Calculated properties

* Nb2Pt2Se5Te3 (P3m1): r2SCAN+D3(BJ) (remark: doubtful: it includes the strain energy of another functional's geometry) formation energy -0.6 eV/atom
* HfMn$_{4}$Zn (F$\bar{4}$3m): PBEsol formation energy -0.1 eV/atom
* MoCu (R$\bar{3}$m): PBEsol formation energy 0.3 eV/atom
* NbV$_{2}$Si$_{6}$ (C222): r2SCAN formation energy -0.5 eV/atom
* Nb$_{2}$ZrTaW$_{4}$Si$_{4}$ (Amm2): r2SCAN formation energy -0.4 eV/atom
* CuSn$_{2}$ (Fm$\bar{3}$m): PBEsol formation energy 0.0 eV/atom
* Cs$_{2}$MgSnTe$_{4}$ (I$\bar{4}$2m): PET-MAD-S 1.6 (machine-learned potential) formation energy -1.0 eV/atom
* ScAlO$_{3}$ (P6$_{3}$/mmc): WC (remark: doubtful: it includes the strain energy of another functional's geometry) formation energy -3.0 eV/atom
* Cs$_{3}$K$_{2}$AuSb$_{2}$ (R$\bar{3}$m): PET-OMat-S (machine-learned potential) formation energy -0.5 eV/atom
* ScCuGa$_{2}$ (Cmcm): r2SCAN+SOC formation energy -0.5 eV/atom
* Pd$_{3}$Pt$_{3}$Ge$_{8}$ (P2/m), P2/m ordering, 0% unlike pairs: PBEsol formation energy -0.4 eV/atom
* La$_{3}$GeS$_{2}$ (C2/m), C2/m ordered phase: r2SCAN formation energy -2.0 eV/atom